Simulation summary

compound, space group, case, experimental value, theory, result
ordered In0.5Ga0.5S0.5Te0.5, No. 6, -, -, MACE-MPA-0 (machine-learned potential), lowest optical phonon frequency at Γ (imaginary shown as negative) 41.64 cm-1
wurtzite aluminum arsenide, No. 186, -, -, r²SCAN+rVV10, lowest optical phonon frequency at Γ (imaginary shown as negative) 75.48 cm-1
half-Heusler TaFeSb, -, -, -, GGA-PBEsol, lowest optical phonon frequency at Γ (imaginary shown as negative) 184.6 cm-1; direction-averaged optical dielectric constant 20.99; long-wavelength refractive index n_∞ averaged over polarisation directions 4.582; n_e − n_o 0.000
ordered Zn0.75Hg0.25S0.5Se0.5, No. 8, -, -, PET-OMat-S (machine-learned potential), lowest optical phonon frequency at Γ (imaginary shown as negative) 26.65 cm-1
Cd1 K1 Sb1, No. 129, uniaxial strain ε = -1.5% along [110], -, SevenNet-0+D3(BJ) (machine-learned potential), lowest optical phonon frequency at Γ (imaginary shown as negative) 33.70 cm-1
InAlSb2, P-4m2, -2.25% biaxial strain in the (001) plane, -, PET-MAD-S 1.6 (machine-learned potential), lowest optical phonon frequency at Γ (imaginary shown as negative) 45.33 cm-1
BiSbSeTe2, -, "sheet, +2% biaxial strain in its plane", -, PET-MAD-S 1.6 (machine-learned potential), lowest optical phonon frequency at Γ (imaginary shown as negative) 36.06 cm-1
NiAs-type PtSn, -, -, -, GGA-PBEsol, lowest optical phonon frequency at Γ (imaginary shown as negative) 76.98 cm-1
HfTiN2, P-6m2, -, -, GGA-PBE, lowest optical phonon frequency at Γ (imaginary shown as negative) 181.2 cm-1
As1 In4 N3, No. 215, -, -, GFN1-xTB (tight binding), lowest optical phonon frequency at Γ (imaginary shown as negative) 47.55 cm-1
tin dioxide, No. 137, -, -, BLYP, lowest optical phonon frequency at Γ (imaginary shown as negative) 97.55 cm-1
platinum dialuminide, No. 139, -3% (001) biaxial strain, -, GGA-PBE, lowest optical phonon frequency at Γ (imaginary shown as negative) 179.2 cm-1
Ge1 Si5, No. 10, at 1 gigapascals, -, GGA-PBEsol, lowest optical phonon frequency at Γ (imaginary shown as negative) 76.77 cm-1
Ge2BiSbTe5, R3m, -, -, optB88-vdW, lowest optical phonon frequency at Γ (imaginary shown as negative) 22.48 cm-1
Au1 Pd2, No. 164, -, -, PET-OMAD-S (machine-learned potential), lowest optical phonon frequency at Γ (imaginary shown as negative) 72.77 cm-1
fluorite-type cobalt disilicide, -, at 10 gigapascals, -, DFT-LDA, lowest optical phonon frequency at Γ (imaginary shown as negative) 373.5 cm-1
ordered AlP0.6As0.4, No. 160, -, -, PET-OMat-S (machine-learned potential), lowest optical phonon frequency at Γ (imaginary shown as negative) 55.54 cm-1
wurtzite AlP, P63mc, -, -, GGA-PBEsol, lowest optical phonon frequency at Γ (imaginary shown as negative) 98.93 cm-1
AgCrSe2, R3m, +0.5% biaxial strain in the (0001) plane, -, GGA-PBE, lowest optical phonon frequency at Γ (imaginary shown as negative) 41.11 cm-1
lithium niobite (LiNbO2), -, -, -, GGA-PBEsol, lowest optical phonon frequency at Γ (imaginary shown as negative) 70.53 cm-1; direction-averaged optical dielectric constant 8.541; long-wavelength refractive index n_∞ averaged over polarisation directions 2.922
ErTaC2, R-3m, -, -, SevenNet-0 (machine-learned potential), lowest optical phonon frequency at Γ (imaginary shown as negative) 102.2 cm-1
HfOs, Pm-3m, +1% biaxial strain in the (111) plane, -, rev-vdW-DF2, lowest optical phonon frequency at Γ (imaginary shown as negative) 148.9 cm-1
ordered Zr0.5Hf0.5O2, No. 115, +1% (001) biaxial strain, -, PET-MAD-S 1.6 (machine-learned potential), lowest optical phonon frequency at Γ (imaginary shown as negative) 35.19 cm-1
ordered CaCd0.5Zn0.5O2, No. 8, -, -, MACE-MPA-0 (machine-learned potential), lowest optical phonon frequency at Γ (imaginary shown as negative) 74.83 cm-1
ordered InP0.4As0.6, No. 44, +1% (010) biaxial strain, -, GGA-PBE, lowest optical phonon frequency at Γ (imaginary shown as negative) 44.71 cm-1
YTiSi, P4/nmm, -, -, GGA-PBE, lowest optical phonon frequency at Γ (imaginary shown as negative) 127.0 cm-1
Ge1 O6 Si2, No. 5, uniaxial strain ε = -1% along [001], -, PET-OMAD-S (machine-learned potential), lowest optical phonon frequency at Γ (imaginary shown as negative) 120.2 cm-1
Zn2SSe, Pmn21, -, -, revPBE, lowest optical phonon frequency at Γ (imaginary shown as negative) 69.73 cm-1
Co7 Ir3, No. 156, -, -, PET-OMat-S (machine-learned potential), lowest optical phonon frequency at Γ (imaginary shown as negative) 38.50 cm-1
CuAu-type copper indium diselenide, -, -, -, PET-OMat-S (machine-learned potential), lowest optical phonon frequency at Γ (imaginary shown as negative) 50.23 cm-1
δ-GaSe, P63mc, +1.2% biaxial strain in the (0001) plane, -, r²SCAN+D3(BJ)-ATM, lowest optical phonon frequency at Γ (imaginary shown as negative) 11.97 cm-1
w-BN, P63mc, -3% biaxial strain in the (0001) plane, "unstrained BN (cubic, F-43m): electronic permittivity 4.5 (300 K)", GGA-PBEsol, lowest optical phonon frequency at Γ (imaginary shown as negative) 474.9 cm-1; direction-averaged optical dielectric constant 4.553